Q: What does DFT-PBE give for Cr5MnB4 (chromium manganese boride) in P4/m (no spin)?
A: The density ρ is 6.72 g cm⁻³, the cohesive energy of the solid is 5.38 eV/atom and the total DOS at the Fermi energy is 0.91 per eV per atom.

Q: What does DFT-PBE give for K3SbSe4 in Cmc2_1?
A: The density ρ is 3.37 g cm⁻³, the decomposition energy ΔEd (compound minus competing phases) is -9 meV atom⁻¹ and the cohesive energy of the solid is 2.84 eV/atom.

Q: What does DFT-r2SCAN give for MnRuO4 (manganese ruthenium oxide) in I4_1md?
A: The density ρ is 6.15 g cm⁻³ and the cohesive energy of the solid is 5.08 eV/atom.

Q: What does r²SCAN+rVV10 give for intermetallic Ti6Os2Zn in I4/mmm?
A: The density ρ is 8.75 g cm⁻³, the decomposition energy ΔEd (compound minus competing phases) is 40 meV atom⁻¹, the cohesive energy of the solid is 5.78 eV/atom and the total DOS at the Fermi energy is 0.81 per eV per atom.

Task: estimate the r²SCAN+rVV10 result for SbAs3TeS5 in P2_1.
Answer: density ρ 4.08 g cm⁻³, decomposition energy ΔEd (compound minus competing phases) 31 meV atom⁻¹ and cohesive energy of the solid 3.14 eV/atom

As measured, ClF3 (Pnma) has a density of 2.53 g/cm³ (solid, 153 K).
Task: estimate the r²SCAN+rVV10 result for ClF3 in Pnma.
Answer: density ρ 2.78 g cm⁻³, decomposition energy ΔEd (compound minus competing phases) -63 meV atom⁻¹ and cohesive energy of the solid 1.73 eV/atom

Task: estimate the DFT-r2SCAN result for beta-KSiH3 in Pnma.
Answer: density ρ 1.46 g cm⁻³, decomposition energy ΔEd (compound minus competing phases) 40 meV atom⁻¹ and cohesive energy of the solid 2.69 eV/atom

Experimentally, Cr2UO6 (phase not stated) has a density of 7.31 g/cm³ (calculated from X-ray cell, powder X-ray diffraction).
Q: What does r²SCAN+U give for Cr2UO6 (chromium uranium oxide) in P-31m?
A: The density ρ is 7.25 g cm⁻³ and the decomposition energy ΔEd (compound minus competing phases) is -19 meV atom⁻¹.

Task: estimate the DFT-r2SCAN result for LiNiFeO3 (lithium nickel iron oxide) in R3m.
Answer: density ρ 4.92 g cm⁻³ and cohesive energy of the solid 4.84 eV/atom

Measurements on CuFe2O4 (phase not stated) find a density of 5.42 g/cm³ (X-ray density).
Task: estimate the DFT-r2SCAN result for CuFe2O4 (copper iron oxide) in P1.
Answer: density ρ 5.42 g cm⁻³, decomposition energy ΔEd (compound minus competing phases) 77 meV atom⁻¹, cohesive energy of the solid 4.86 eV/atom and total DOS at the Fermi energy 0.09 per eV per atom

Q: What does DFT-r2SCAN give for KBaF3 (potassium barium fluoride) in R3c?
A: The density ρ is 3.55 g cm⁻³ and the cohesive energy of the solid is 4.69 eV/atom.

Task: estimate the DFT-r2SCAN result for CsAs2F7 in C2/m.
Answer: density ρ 3.75 g cm⁻³, decomposition energy ΔEd (compound minus competing phases) 20 meV atom⁻¹ and cohesive energy of the solid 3.71 eV/atom

Task: estimate the DFT-r2SCAN result for MgFe2As2 (magnesium iron arsenide) in P2_1/m.
Answer: density ρ 5.06 g cm⁻³, decomposition energy ΔEd (compound minus competing phases) 61 meV atom⁻¹ and cohesive energy of the solid 3.62 eV/atom

Measurements on Pb(IO3)2 (orthorhombic, Pbcn) find a density of 6.5 g/cm³ (298 K).
Q: What does DFT-PBE give for Pb(IO3)2 in Aea2?
A: The density ρ is 6.02 g cm⁻³, the decomposition energy ΔEd (compound minus competing phases) is 6 meV atom⁻¹ and the cohesive energy of the solid is 3.24 eV/atom.

Q: What does DFT-r2SCAN give for intermetallic Gd3Sc2Sn3 in P6_3/mcm?
A: The density ρ is 7.05 g cm⁻³, the decomposition energy ΔEd (compound minus competing phases) is 13 meV atom⁻¹, the cohesive energy of the solid is 4.53 eV/atom and the total DOS at the Fermi energy is 0.39 per eV per atom.

Q: What does DFT-r2SCAN give for Li3TlHg2Te4 in I-4m2?
A: The density ρ is 6.43 g cm⁻³, the decomposition energy ΔEd (compound minus competing phases) is 22 meV atom⁻¹ and the cohesive energy of the solid is 2.33 eV/atom.

Task: estimate the r²SCAN+rVV10 result for Rb2LiWCl6 (rubidium lithium tungsten chloride) in Fm-3m.
Answer: density ρ 3.88 g cm⁻³, decomposition energy ΔEd (compound minus competing phases) 43 meV atom⁻¹ and cohesive energy of the solid 3.73 eV/atom

Q: What does r²SCAN+rVV10 give for LiPt2NbS6 (lithium platinum niobium sulfide) in P3m1?
A: The density ρ is 6.25 g cm⁻³, the cohesive energy of the solid is 4.71 eV/atom and the total DOS at the Fermi energy is 0.381 per eV per atom.

Task: estimate the r²SCAN+U+rVV10 result for MnRuBr6 in C2.
Answer: density ρ 4.78 g cm⁻³ and decomposition energy ΔEd (compound minus competing phases) -6 meV atom⁻¹

In experiments on MnTi4(PO4)6 (R-3), the density is 3.083 g/cm³ (single crystal, calculated from X-ray cell, X-ray diffraction).
Q: What does r²SCAN+U give for MnTi4(PO4)6 in R-3?
A: The density ρ is 3.04 g cm⁻³ and the decomposition energy ΔEd (compound minus competing phases) is -13 meV atom⁻¹.

Task: estimate the r²SCAN+rVV10 result for chalcopyrite LiAlTe2.
Answer: density ρ 4.05 g cm⁻³, decomposition energy ΔEd (compound minus competing phases) -56 meV atom⁻¹ and cohesive energy of the solid 3.42 eV/atom

Task: estimate the DFT-r2SCAN result for SrPd2Ga2 in I4/mmm.
Answer: density ρ 7.23 g cm⁻³ and total DOS at the Fermi energy 0.506 per eV per atom

Task: estimate the r²SCAN+rVV10 result for intermetallic Y3Mn4ZnGa in C2/m.
Answer: density ρ 5.89 g cm⁻³, cohesive energy of the solid 3.76 eV/atom and total DOS at the Fermi energy 0.733 per eV per atom

Q: What does DFT-PBEsol give for CrMn2GaB4 (chromium manganese gallium boride) in Pmmm?
A: The density ρ is 6.79 g cm⁻³ and the total DOS at the Fermi energy is 0.29 per eV per atom.

Task: estimate the DFT-r2SCAN result for K4Cu4AlF15 (potassium copper aluminum fluoride) in Pm.
Answer: density ρ 3.77 g cm⁻³ and cohesive energy of the solid 4.11 eV/atom

Task: estimate the DFT-r2SCAN result for Rb2C2O4 in Cmmm.
Answer: density ρ 3.29 g cm⁻³ and cohesive energy of the solid 5.17 eV/atom

Experiment gives BaF2 (Fm-3m) a density of 4.89 g/cm³ (printed as specific gravity) and a cohesive energy of 367.4 kcal/mol.
Task: estimate the DFT-r2SCAN result for Ni2In-type BaF2.
Answer: density ρ 5.77 g cm⁻³, decomposition energy ΔEd (compound minus competing phases) 95 meV atom⁻¹ and cohesive energy of the solid 5.35 eV/atom

Q: What does DFT-r2SCAN give for Na4CuO4 (sodium copper oxide) in Cmcm?
A: The density ρ is 2.94 g cm⁻³ and the cohesive energy of the solid is 3.27 eV/atom.

Q: What does DFT-r2SCAN give for intermetallic Mn2CuBi2 in P-6m2?
A: The density ρ is 9.20 g cm⁻³, the cohesive energy of the solid is 2.84 eV/atom and the total DOS at the Fermi energy is 0.44 per eV per atom.

Q: What does DFT-r2SCAN give for NaPt4As2 (sodium platinum arsenide) in Amm2?
A: The density ρ is 11.16 g cm⁻³, the cohesive energy of the solid is 4.59 eV/atom and the total DOS at the Fermi energy is 0.31 per eV per atom.

Task: estimate the DFT-r2SCAN result for Cu3Co3O8 (copper cobalt oxide) in P-4m2.
Answer: density ρ 6.14 g cm⁻³, decomposition energy ΔEd (compound minus competing phases) 39 meV atom⁻¹, cohesive energy of the solid 4.49 eV/atom and total DOS at the Fermi energy 0.23 per eV per atom

Task: estimate the r²SCAN+rVV10 result for TaTe2Br6 in P-1.
Answer: density ρ 4.79 g cm⁻³, decomposition energy ΔEd (compound minus competing phases) 43 meV atom⁻¹ and cohesive energy of the solid 3.19 eV/atom